DFT results

We ran RPBE//r2SCAN+rVV10 on the reaction RuCp2 → C10H9Ru* + H* (by C-H scission; RuCp2 = bis(cyclopentadienyl)ruthenium) on TiN(111), with a full layer of O in the places of the next N, and H on one O in three (0.93 nm² cell) (remark: r2SCAN+rVV10 missed its lab check on barriers; a structure isn't fully relaxed) and found that its activation barrier (from the adsorbed state) is 3.92 eV and its transition-state energy (relative to the separated reactants) is 4.05 eV.

We ran RPBE//r2SCAN+rVV10 on the reaction OH* + aniline → NHPh* + H2O (surface group's replacement) on amorphous SiO2 with 4.1 OH groups per square nanometer (surface cell area 1.45 nm²) (remark: not checked against measurements; a higher saddle may lie on the way; one patch of a glass that a learned potential made) and found that its activation barrier (from the adsorbed state) is 1.45 eV, its transition-state energy (relative to the separated reactants) is 1.60 eV, its reverse barrier (from the adsorbed products) is 1.03 eV and its overall barrier (largest rise from any state to a later one, desorption included) is 1.60 eV.

When the reaction Si-H* + Mo(NMe2)4 → Si-Mo(NMe2)3* + HNMe2 (Mo(NMe2)4 = tetrakis(dimethylamido)molybdenum) on Si(100)-2×1:H, with a single H on every dimer atom (1.18 nm² surface unit cell) is calculated with r2SCAN+rVV10 (remark: this method missed its lab check on barriers; a higher saddle may lie on the way; an electron probably moves on adsorption), the activation barrier (from the adsorbed state) is 0.72 eV.

When the reaction C3H7Cl2Si* + H* → C3H8 + Cl2Si* at a full inhibitor layer of trichloro(propyl)silane (bound by Si(nPr)Cl3 + H* → SiC3H7Cl2* + HCl; 2.6 per nm²) on amorphous Si3N4 with 4.3 NH2 and 4.3 NH per nm² (1.16 nm² cell) is calculated with HSE06-D3(BJ)//r2SCAN+rVV10 (remark: r2SCAN+rVV10 missed its lab check on layers' densities and losses; its edge-sharing tetrahedra may be unusually reactive; one patch of a glass that a learned potential made; the slab has a lower form), the activation barrier is 3.32 eV, the reaction energy (to the adsorbed products) is 0.53 eV, the reaction energy (to the separated products) is 0.64 eV and the desorption energy of the gaseous product is 0.11 eV.

We ran RPBE//r2SCAN+rVV10 on the reaction Si2H5* + H* → SiH2* + SiH4(g) (elimination from an adsorbed fragment; the group's SiH3 leaves with the other site's H, and its Si atom bonds to that site) at the two atoms of one dimer (Ge-Si2H5 and Ge-H) on Si(001)-(2×1):H surface, apart from the reacting sites (surface cell area 2.36 nm²) (remark: not checked against measurements; a lower path may exist) and found that its activation barrier is 2.15 eV, its reverse barrier (from the adsorbed products) is 1.06 eV and its overall barrier (largest rise from any state to a later one, desorption included) is 2.22 eV.

We ran r2SCAN+rVV10 on the etch step CCl4(g) → CCl3 (on 3 Cu) + Cl (on 3 Cu), where the CCl3 is held only through its Cl, with no bond from its C to the surface (CCl4 breaking its C-Cl bond) on Cu(111) at zero adsorbate coverage (surface unit cell of 0.88 nm²) (remark: not checked against measurements) and found that its activation barrier (from the adsorbed state) is 0.06 eV, its transition-state energy (relative to the separated reactants) is -0.50 eV and its overall barrier (largest rise from any state to a later one) is 0.06 eV.

When the reaction Mo(MeCp)(CO)2(NO) → C8H6MoNO3* + H* (by C-H scission; Mo(MeCp)(CO)2(NO) = dicarbonyl(methylcyclopentadienyl)(nitrosyl)molybdenum) on bare (0001) face of cobalt (0.84 nm² surface unit cell) is calculated with RPBE//r2SCAN+rVV10 (remark: r2SCAN+rVV10 missed its lab check on barriers; other bonds change too), the activation barrier (from the adsorbed state) is 1.65 eV and the transition-state energy (relative to the separated reactants) is 1.32 eV.

We ran r2SCAN+rVV10 on the reaction C2H5* → H* + C2H4(g) (β-hydride elimination; the group's β H atom goes to a surface As atom that is bonded to its site) at a threefold atom at the trench's edge and the dimer atom that it bears (Ga-C2H5 and bare As) on otherwise clean GaAs(001) with the β2(2×4) reconstruction (surface cell area 2.55 nm²) (remark: not checked against measurements) and found that its activation barrier is 1.48 eV, its reverse barrier (from the adsorbed products) is 0.41 eV and its overall barrier (largest rise from any state to a later one, desorption included) is 1.64 eV.

When the reaction Ge (adatom) + In (top layer) → Ge (top layer) + In (adatom) (an adatom's exchange into the top layer) on clean InN(11-20) (1.40 nm² cell) is calculated with HSE06-D3(BJ)//r2SCAN+rVV10 (remark: not checked against measurements), the activation barrier is 0.78 eV and the reverse barrier (from an intermediate) is 2.27 eV.

When the reaction Hf(NMe2)4 → Hf(NMe2)3* + NMe2* (Hf(NMe2)4 = tetrakis(dimethylamido)hafnium) on bare a-HfO2 (1.19 nm² surface unit cell) is calculated with r2SCAN+rVV10 (remark: this method missed its lab check on barriers; one patch of a glass that a learned potential made; other bonds change too; the adsorbed molecule has a nearly broken bond), the activation barrier (from the adsorbed state) is 0.42 eV.

When the reaction Mo(NtBu)2(NMe2)2 → Mo(NtBu)2(NMe2)* + NMe2* (Mo(NtBu)2(NMe2)2 = bis(tert-butylimido)bis(dimethylamido)molybdenum) at a full inhibitor layer of 3-hexyne (bound by hexyne → C6H9* + ½ H2; 3.3 per nm²) on bare (110) face of molybdenum (1.54 nm² surface unit cell) is calculated with rev-vdW-DF2//r2SCAN+rVV10 (remark: not checked against measurements; from a constrained structure, not a true saddle; its electronic state is in doubt), the activation barrier (from the adsorbed state) is 4.04 eV.

When the etch step *WF4 + *F → WF5(g) (the W is an adatom, and takes F from the terrace) on W(110) with 3.5 F/nm² on the terrace (surface unit cell of 1.13 nm²) is calculated with rev-vdW-DF2//r2SCAN+rVV10 (remark: not checked against measurements; the reference surface isn't in its lowest form; the surface rearranged as it relaxed), the activation barrier is 0.81 eV and the reverse barrier (from an intermediate) is 0.15 eV.